Computed values

Crystal & System & Theory & Remark & Energy of the initial state relative to the neutral passivated site alone and H2O in the gas [eV] \\
\hline
•Si≡Si3 defect near the Al$_2$O$_3$/Si(001) interface & 0.5 Å into the Si from interface 2, the lower (001) face of Si against Al2O3, total charge 0, reaction: among the atoms of Si-Cl + H2O, a step that breaks Si-Cl, Al-O and O-H and forms Si-O, Al-Cl and O-H & RPBE & one path at one site in one model; not checked against measurements & 0.87 \\